With PBEsol ΔSCF on r²SCAN+rVV10 geometries, we obtain for an F atom (bonded to Cl; F-Cl 1.65 Å) of intact adsorbed ClF3 on amorphous HfO2 with 6.7 F per nm² (coverage 0.84 per nm²) (remark: its lab check passed, but had no case like this; one small patch, and a learned potential made the glass; the surface is metastable, as it has a lower form; partly dissociated, with a bond stretched by over 18%; at best metastable, as a reacted form is lower; less sure, as electrons probably drifted into a level that the hole pulls down) a core-level F 1s binding energy (from the vacuum level of the adsorbate-free surface, calibrated to one measured line) of 691.40 eV.
Calculations on an F atom (bonded to Si, and to Al of the surface) of intact adsorbed SiF2 on Al2O3(0001) (α phase, clean surface) (surface coverage 0.73 nm⁻²) with PBEsol ΔSCF on r²SCAN+rVV10 geometries (remark: its lab check passed, but had no case like this; partly dissociated, with a bond stretched by over 18%; at best metastable, as a reacted form is lower) yield a core-level F 1s binding energy (from the vacuum level of the adsorbate-free surface, calibrated to one measured line) of 691.71 eV.
With PBEsol ΔSCF on r²SCAN+rVV10 geometries, we obtain for a surface F atom (bonded to Si, and to Al of the adsorbate; level with the adsorbate-free surface's top heavy atom) beside intact adsorbed AlMe2Cl on (0001)-oriented β-Si3N4 with 6.0 F per nm² and 6.0 NH per nm² (surface coverage 0.67 nm⁻²) (remark: its lab check passed, but had no case like this) a core-level F 1s binding energy (from the vacuum level of the adsorbate-free surface, calibrated to one measured line) of 692.82 eV.
With r²SCAN ΔSCF on r²SCAN+rVV10 geometries, we obtain for an F atom (bonded to Mo; F-Mo 1.83 Å; one of 2 alike) of intact adsorbed MoF6 on anatase TiO2(001) hydroxylated to 4.7 terminal OH groups/nm² (surface coverage 0.78 nm⁻²) (remark: its lab check passed, but had no case like this; the real surface's full reconstruction is left out; at best metastable, as a reacted form is lower) a core-level F 1s binding energy (from the vacuum level of the adsorbate-free surface, calibrated to one measured line) of 691.03 eV.
With PBEsol ΔSCF on HSE06 geometries, we obtain for an added F atom (bonded to 1 Ga at 1.76 Å; 0.9 Å into the amorphous SiO2 from the interface at the Ga face (0001) of GaN) at a Ga dangling bond (backed by three N) with added F (charge 0; at the interface at the Ga face (0001) of GaN) in a stack of SiO2 on polar GaN surfaces (remark: atoms' shifts narrowly missed their lab check; one small model of the interface) a core-level F 1s binding energy (from the valence band maximum of GaN, calibrated to one measured line) of 682.12 eV.
Calculations on an F atom (bonded to 5 Mg of the surface) of reacted hexafluorobutadiene (split into C4F5 (on Mg and O) and F (on Mg)) on clean MgO(100) (surface coverage 0.71 nm⁻²) with PBEsol ΔSCF on r²SCAN+rVV10 geometries (remark: its lab check passed, but had no case like this; other products may be lower) yield a core-level F 1s binding energy (from the vacuum level of the adsorbate-free surface, calibrated to one measured line) of 690.25 eV.
Calculations on a surface F atom (bonded to Si, and to Al of the adsorbate; 0.1 Å above the adsorbate-free surface's top heavy atom) beside intact adsorbed AlMe2Cl on Si(100)-(2×1), with one F on each dimer atom (coverage 0.85 per nm²) with PBEsol ΔSCF on r²SCAN+rVV10 geometries (remark: its lab check passed, but had no case like this; at best metastable, as a reacted form is lower) yield a core-level F 1s binding energy (from the vacuum level of the adsorbate-free surface, calibrated to one measured line) of 692.89 eV.
Calculations on an F atom (bonded to Ge of the surface; one of 2 alike) of the adsorbed product of the step WF5* → WF4* + F* (earlier: WF6 dissociates at its bond to F) on clean Ge(100)-p(2×2) with buckled dimers (surface coverage 0.78 nm⁻²) with PBEsol ΔSCF on r²SCAN+rVV10 geometries (remark: its lab check passed, but had no case like this; the product may have lower forms; less sure, as electrons probably drifted into a level that the hole pulls down) yield a core-level F 1s binding energy (from the vacuum level of the adsorbate-free surface, calibrated to one measured line) of 688.55 eV.